Calculated properties

[RPBE at r2SCAN's lattice] wurtzite GaN (P63mc), N on Ga's site, charge 0, C3v symmetry (remark: the structure may be metastable in r2SCAN; further local modes may be missing; may depend on the cell's size and k-points): average N–N bond length over 3 bonds to the defect N = 1.542 Å